monoclinic ScInN<sub>2</sub> (space group #8) | MACE-MPA-0 (machine-learned potential) | heat of formation -0.8 eV/atom